| compound | symmetry | system | theory | remark | result | lab value |
|---|---|---|---|---|---|---|
| Pt-Ga compound Pt2Ga3 | C2/m | - | HSE06 | - | N(E) within ~0.4 eV of E_F 0.186 states/eV per atom | - |
| In4Ga2PAs5 | Pmm2 | substitutional Si on the As site (site 3 of 5), 1 out of 10 | r2SCAN | - | ΔE_sub 1.7 eV | - |
| Co-Ni-Al compound CoNi4Al5 | C2/m | - | r2SCAN | - | atomic volume 12 Å³ per atom | - |
| Hf3ZrO | P1 | C substituting for O (next to 5 Hf and 1 Zr), 1 in 6 | r2SCAN | - | N(E) within ~0.4 eV of E_F 0.553 states/eV per atom | - |
| magnesium zirconium nitride MgZr2N3 | Pnma | substitutional Co on the Mg site, 1 out of 8 | PET-OMat-S (machine-learned potential) | - | ΔE_sub 2.5 eV | - |
| CaCO3-IIIb | P-1 | (100) surface, 8.7 Å film | HISS | doubtful: it includes the strain energy of another functional's geometry | specific surface energy 0.4 J m-2 | CaCO3 (R-3c): surface energy 0.23 J/m² (single crystal, solid-vapour) |
| barium scandium phosphide BaScP | P4/nmm | - | LDA | doubtful: it includes the strain energy of another functional's geometry | enthalpy of formation -1.0 eV/atom | - |
| Cs2Y2S3Te | P3m1 | neutral native Cs interstitial, 32-atom supercell, referenced to the pure elements | vdW-DF2 | doubtful: it includes the strain energy of another functional's geometry | defect formation energy 3.7 eV | - |
| calcium vanadium antimonide CaV3Sb4 | Fmmm | substitutional W on the vanadium site (site 1 of 2), 1 out of 12 | r2SCAN | - | ΔE_sub 1.3 eV | - |
| Fe-Rh-Co-Ga compound FeRhCoGa | F-43m | (110) slab, 4.1 Å thick | optPBE-vdW | - | work function Φ 4.8 eV | - |
| Ca-Ag-Ga-Al compound Ca2AgGa3Al4 | P-4m2 | neutral native Ca interstitial, 30 atoms per supercell | HISS | - | N(E) within ~0.4 eV of E_F 0.212 states/eV per atom | - |
| Mg6Si2SO | C2/m | - | PBEsol | - | atomic volume 18 Å³ per atom | - |
| Rb2TiCl4Br2 | I4/mmm | (100) slab, 3.6 Å thick | r2SCAN+D3(BJ)-ATM | - | computed bandgap energy 2.3 eV | - |
| RbCO2 | Pbam | (010) surface, 16.9 Å film | r2SCAN | - | specific surface energy 1.5 J m-2 | - |
| Pt2ZnSi2 | C2/m | Ge substituting for Si, 12.5% Ge | r2SCAN | - | lattice constant a 5.506 Å; unit-cell parameter b 6.855 Å; lattice constant c 4.516 Å; avg. dopant–NN distance (7 neighbors) 2.596 Å; relative change in mean atomic volume 0.948 % | - |
| La-Y-Ag-Al compound LaYAgAl | F-43m | - | PET-OMAD-S (machine-learned potential) | - | longitudinal wave velocity of the polycrystalline aggregate 3.671 km/s; polycrystalline transverse sound velocity 1.707 km/s; Θ_D (elastic) 195.9 K | - |
| Mg-Y-Zn-Al compound Mg3Y3Zn2Al | - | slab model of the (10-10) surface, with a thickness of about 13 Å, orientation given in the ordered crystal's own axes | PBEsol | - | N(E) within ~0.2 eV of E_F 0.888 states/eV per atom | - |
| Y-Nb-Al compound YNb2Al4 | I4/mmm | neutral Al antisite on the Nb site, 28 atoms per supercell | LDA | doubtful: the average over energy may be far from the value at the Fermi level itself, and can even change the other way | N(E) within ~0.4 eV of E_F 0.612 states/eV per atom | - |
| Mg23AuZn4Ga4 | P1 | - | HSE06 | - | N(E) within ~0.4 eV of E_F 0.331 states/eV per atom | - |
| cesium thorium iodide Cs2ThI6 | Fm-3m | (111) slab, 6.9 Å thick | HSE03 | - | EA 2.5 eV | - |
| Ag2SbTe2Se | Cmc21 | - | PBEsol | - | lattice constant a 12.25 Å; unit-cell parameter b 7.206 Å; lattice constant c 7.813 Å; ρ_calc 6.469 g cm⁻³; mean nearest-neighbour (NN) spacing 2.620 Å; closest atom–atom distance 2.564 Å | - |
| Ir-Zn-Ga compound Ir3ZnGa2 | P4/mmm | - | BEEF-vdW | - | N(E) within ~0.4 eV of E_F 0.208 states/eV per atom | - |
| Pt-Au-Cu compound Pt4AuCu | P4/mmm | (110) slab, 7.8 Å thick | vdW-DF3-opt1 | - | work function Φ 5.7 eV | - |
| CaFeSbO5 | C2/c | substitutional Cd on the Fe site, 1 out of 4 | optB88-vdW | - | net spin magnetisation per cell 6 μB; highest spin magnetic moment among all atomic sites 3.865 μB | - |
| Pd-Au compound Pd2Au | I4/mmm | substitutional Ga on the Au site, 1 out of 9 | PBEsol | doubtful | ΔE_sub -1.5 eV | - |
| Ru-Co-Au compound Ru4CoAu4 | I4/mmm | - | HSEsol | doubtful | atomic volume 15 Å³ per atom | - |
| europium ruthenium arsenide EuRu2As2 | I4/mmm | (101) slab, 3.9 Å thick | PBEsol | - | magnetic moment 1.3 μB per atom | - |
| ilmenite-type sodium manganese trichloride | - | (10-11) slab, 10.8 Å thick | LDA | - | highest spin magnetic moment among all atomic sites 4.594 μB | - |
| Co-Ni-Cu compound CoNi4Cu5 | C2/m | - | MACE-MPA-0 (machine-learned potential) | - | atomic volume 11 Å³ per atom | - |
| Ru-Ir-Ni-Al compound Ru2IrNiAl4 | R-3m | neutral Ir antisite on the Al site (8-fold site), 32 atoms per supercell | mTASK | - | N(E) within ~0.4 eV of E_F 0.283 states/eV per atom | - |
| niobium vanadium sulfide Nb2VS6 | P-31m | - | PBEsol | doubtful: the run may have ended in a false, metastable or unconverged electronic or spin state | magnetic moment 0.0 μB per atom | - |
| Al5N4P | I-4m2 | neutral P vacancy, 50 atoms per supercell | PBEsol | - | N(E) within ~0.4 eV of E_F 0.123 states/eV per atom | - |